With PBE, we obtain for PbHfNSb (space group P3m1, no. 156) an electronic DOS in a window of about ±0.2 eV centered on the Fermi energy of 0.423 states/eV per atom and a mean carrier speed at the Fermi energy of 8.193 10⁵ m/s. With LDA, we obtain for Ni<sub>3</sub>Zn<sub>3</sub>Sn<sub>2</sub> (space group Pmm2, no. 25) an electronic DOS in a window of about ±0.2 eV centered on the Fermi energy of 0.449 states/eV per atom. Calculations on Nb<sub>6</sub>PtPd (space group P4/mmm, no. 123) with PBE yield an electronic DOS in a window of about ±0.2 eV centered on the Fermi energy of 1.012 states/eV per atom. With PBEsol, we obtain for rock-salt SiC (+2.4% strain applied along the [111] axis) an electronic DOS in a window of about ±0.2 eV centered on the Fermi energy of 0.157 states/eV per atom, a mean carrier speed at the Fermi energy of 5.494 10⁵ m/s, a strain energy per atom of 10.20 meV per atom and a longitudinal stress in uniaxial tension (+) or compression (−) of 15.53 GPa. With PBE, we obtain for rock-salt HfN (space group Fm-3m, no. 225) an electronic DOS in a window of about ±0.2 eV centered on the Fermi energy of 0.312 states/eV per atom and a mean carrier speed at the Fermi energy of 10.60 10⁵ m/s. With r2SCAN, we obtain for RuCo (space group P3m1) (-1% biaxial strain in the (0001) plane) an electronic DOS in a window of about ±0.2 eV centered on the Fermi energy of 0.982 states/eV per atom, a spin polarisation in the vicinity of the Fermi level of -9.70 % and a maximum local spin moment of 1.908 μ_B. Calculations on BaZrPb<sub>6</sub> (space group P4/mmm, no. 123) with PBEsol yield an electronic DOS in a window of about ±0.2 eV centered on the Fermi energy of 0.698 states/eV per atom. With LDA, we obtain for CdH2 (space group Fm-3m) an electronic DOS in a window of about ±0.2 eV centered on the Fermi energy of 0.273 states/eV per atom and a mean carrier speed at the Fermi energy of 6.920 10⁵ m/s. Calculations on Fe<sub>3</sub>CoPdNi (space group Cm, no. 8) with PBEsol yield an electronic DOS in a window of about ±0.2 eV centered on the Fermi energy of 0.836 states/eV per atom, a spin polarisation in the vicinity of the Fermi level of -56.56 % and a maximum local spin moment of 2.688 μ_B. With r2SCAN, we obtain for MnFePdNi5 (space group P4/mmm) (remark: doubtful) an electronic DOS in a window of about ±0.2 eV centered on the Fermi energy of 0.469 states/eV per atom and a spin polarisation in the vicinity of the Fermi level of -39.24 %. Calculations on rutile-type TaO<sub>2</sub> (+0.75% shear deformation between [001] and [100]) with PBEsol yield an electronic DOS in a window of about ±0.2 eV centered on the Fermi energy of 0.396 states/eV per atom, a strain energy per atom of 0.211 meV per atom and a shear stress of 0.772 GPa. With PBEsol, we obtain for Cd3PAs (space group Cmme) an electronic DOS in a window of about ±0.2 eV centered on the Fermi energy of 0.178 states/eV per atom. With r2SCAN, we obtain for TiMoCS (space group P-6m2, no. 187) an electronic DOS in a window of about ±0.2 eV centered on the Fermi energy of 0.435 states/eV per atom. With PBE, we obtain for KYIn2Sb2 (space group Pmm2) (at 3 GPa) (remark: doubtful) an electronic DOS in a window of about ±0.2 eV centered on the Fermi energy of 0.259 states/eV per atom. With r2SCAN, we obtain for Pb2Mg2SeTe3 (space group Pmmm) an electronic DOS in a window of about ±0.2 eV centered on the Fermi energy of 0.024 states/eV per atom. Calculations on WRu (space group P4/mmm) with r2SCAN yield an electronic DOS in a window of about ±0.2 eV centered on the Fermi energy of 0.936 states/eV per atom and a mean carrier speed at the Fermi energy of 6.181 10⁵ m/s.